crystal & symmetry & functional & remark & ΔE_mix vs. P3̄m1 SnHgS₂ and P3̄m1 SnCdS₂ [meV atom⁻¹] \\
\hline
Sn2CdHgS4 & P2/m & vdW-DF-C09 & doubtful: it includes the strain energy of another functional's geometry & 161.2 \\